Computed values

Crystal; Symmetry; Method; Formation energy per S atom by the RPA [eV]
CuBe3S4; No. 25; derived from the RPA on formation and cohesion (on PBEsol's orbitals); -1.93